DFT results

surface step Al(CH3)3* + ScBr3* → Al(CH3)3Br* + ScBr2* on the Al/Sc-terminated (111) face of Al3Sc by rev-vdW-DF2 (remark: the saddle is only one stage's, and another may be higher; DFT didn't follow the whole path) => r(Sc···Br) of the scissile bond in the transition structure 2.75 angstrom, Al-Br bond length in the transition state (forming bond) 3.45 angstrom, absolute value of the transition-state imaginary frequency, frozen slab 39 cm⁻¹, transition-state net Bader charge of the adsorbate -0.62 e, zero-point energy correction to the forward activation energy 0.01 eV